{"compound": "intermetallic MgZrRh", "space_group": "Pnma", "system": "Pd_Rh, 1/8 substitution", "method": "r²SCAN+rVV10", "substitution energy [eV]": 0.20}
{"compound": "β-distrontium silicate", "space_group": "P2₁/c", "system": "K_Sr (8-fold site), 1/8 substitution", "method": "GGA-PBEsol", "substitution energy [eV]": 4.80}
{"compound": "ordered Ta₀.₅Nb₀.₅P", "space_group": "Pc", "system": "O_P (next to 1 Nb and 5 Ta), 1/16 substitution", "method": "GGA-PBEsol", "substitution energy [eV]": 0.04}
{"compound": "intermetallic La₄Rh", "space_group": "I4₁/amd", "system": "Ca_La, 1/24 substitution", "method": "N12", "remark": "doubtful: it includes the strain energy of another functional's geometry", "substitution energy [eV]": 0.35}
{"compound": "ordered InP₀.₁₂₅As₀.₈₇₅", "space_group": "Cm", "system": "S_As (site 4 of 7), 1/21 substitution", "method": "r²SCAN", "remark": "doubtful", "substitution energy [eV]": -0.07}
{"compound": "Ag₄Sn₂Se₅ (silver tin selenide)", "space_group": "C2/m", "system": "Ga_Sn, 1/6 substitution", "method": "PET-OMAD-S (machine-learned potential)", "substitution energy [eV]": 0.25}
{"compound": "Ti4MnCu", "space_group": "P4/mmm", "system": "Hf substituting for Ti (13-fold site), 1 in 16", "method": "HSE", "substitution energy [eV]": 0.43}
{"compound": "elemental ruthenium", "space_group": "Fm3̄m", "system": "Pd_Ru, 1/27 substitution", "method": "r²SCAN", "substitution energy [eV]": 0.24}
{"compound": "ordered Sn₀.₃₇₅Ge₀.₃₇₅Si₀.₂₅", "space_group": "Pm", "system": "Tl_Sn (next to 2 Ge, 1 Si and 1 Sn), 1/12 substitution", "method": "LDA", "remark": "doubtful: it includes the strain energy of another functional's geometry", "substitution energy [eV]": 1.06}
{"compound": "delafossite PdCoO₂", "system": "Ca_Pd, 1/7 substitution", "method": "GGA-PBEsol", "substitution energy [eV]": -2.60}
{"compound": "Au3Ag7", "space_group": "P-1", "system": "Ni substituting for Au (next to 10 Ag and 2 Au), 1 in 9", "method": "GAM", "remark": "doubtful: it includes the strain energy of another functional's geometry", "substitution energy [eV]": 0.87}
{"compound": "beta-NbPt₃", "system": "Cd_Nb (site 2 of 2), 1/8 substitution", "method": "GGA-PBEsol", "substitution energy [eV]": 1.99}
{"compound": "intermetallic Hf₃VIr₁₂", "space_group": "P4/mmm", "system": "Au_Ir (site 2 of 5), 1/24 substitution", "method": "mBEEF", "remark": "doubtful: it includes the strain energy of another functional's geometry", "substitution energy [eV]": 1.21}
{"compound": "L12 PtNi₃", "space_group": "Pm3̄m", "system": "Ta_Ni, 1/24 substitution", "method": "r²SCAN+rVV10", "remark": "doubtful: it includes the strain energy of another functional's geometry", "substitution energy [eV]": -1.35}
{"compound": "Ba2Hg", "space_group": "I4/mmm", "system": "Au substituting for Hg, 1 in 9", "method": "r²SCAN+D3(BJ)-ATM+SOC", "substitution energy [eV]": -0.09}
{"compound": "GaAl3B4N8", "space_group": "Cm", "system": "C substituting for N (site 3 of 8), 1 in 16", "method": "r²SCAN", "substitution energy [eV]": 4.65}
{"compound": "monoclinic ZrO2", "space_group": "P21/c", "system": "Mn substituting for Zr, 1 in 8", "method": "r²SCAN+rVV10", "substitution energy [eV]": 6.23}
{"compound": "TaMoSSe₃", "space_group": "P3m1", "system": "As_S (next to 3 Mo), 1/6 substitution", "method": "MACE-MPA-0 (machine-learned potential)", "remark": "doubtful: it includes the strain energy of another functional's geometry", "substitution energy [eV]": 1.50}
{"compound": "YSc2AlO6", "space_group": "R3", "system": "Sn substituting for Al, 1 in 4", "method": "PET-OMat-S (machine-learned potential)", "substitution energy [eV]": 3.88}
{"compound": "MnFe₂Si (manganese iron silicide)", "space_group": "Fm3̄m", "system": "Au_Fe, 1/16 substitution", "method": "SevenNet-0 (machine-learned potential)", "substitution energy [eV]": 2.29}
{"compound": "Co₂AuSi₄ (cobalt gold silicide)", "space_group": "R3̄m", "system": "Cd_Au, 1/4 substitution", "method": "GGA-PBEsol", "substitution energy [eV]": 0.44}
{"compound": "damiaoite (PtIn₂)", "system": "Co_Pt, 1/8 substitution", "method": "r²SCAN", "substitution energy [eV]": 2.24}
{"compound": "Zr₂TiSe₃Te₃", "space_group": "P3m1", "system": "As_Se (site 3 of 3), 1/12 substitution", "method": "LDA", "remark": "doubtful: it includes the strain energy of another functional's geometry", "substitution energy [eV]": 1.64}
{"compound": "intermetallic W₄Ag", "space_group": "I4/m", "system": "Pd_Ag, 1/5 substitution", "method": "rMS-RPBEl", "remark": "doubtful: it includes the strain energy of another functional's geometry", "substitution energy [eV]": -1.18}
{"compound": "In₂GaAs₃ (indium gallium arsenide)", "space_group": "R3", "system": "Si_Ga (site 1 of 2), 1/4 substitution", "method": "vdW-DF3-opt1", "remark": "doubtful: it includes the strain energy of another functional's geometry", "substitution energy [eV]": 1.10}
{"compound": "intermetallic Ca₃Ag₂Al₉", "space_group": "C2/m", "system": "Hg_Al (8-fold site), 1/18 substitution", "method": "r²SCAN", "substitution energy [eV]": -0.10}
{"compound": "GaAs (gallium monoarsenide)", "system": "Br atom occupying an As lattice site, 1 out of 27", "method": "rVV10", "remark": "doubtful", "substitution energy [eV]": 0.36}
{"compound": "La2BiO2", "space_group": "I4/mmm", "system": "B substituting for O, 1 in 10", "method": "HSE", "substitution energy [eV]": 8.27}
{"compound": "Pb₂CdS₂Se", "space_group": "I4/mmm", "system": "Al_Pb, 1/10 substitution", "method": "r²SCAN", "substitution energy [eV]": -0.02}
{"compound": "W₃VS₇Se", "space_group": "P3m1", "system": "Sb_Se, 1/4 substitution", "method": "r²SCAN+D3(BJ)", "substitution energy [eV]": 2.40}
{"compound": "MgPb₃S₄ (magnesium lead sulfide)", "space_group": "C2/m", "system": "Ga_Mg, 1/6 substitution", "method": "PET-OMat-S (machine-learned potential)", "substitution energy [eV]": 2.16}
{"compound": "intermetallic La₅Ni₅Cu₂", "space_group": "C2/m", "system": "Ca_La (11-fold site), 1/15 substitution", "method": "r²SCAN", "substitution energy [eV]": 0.52}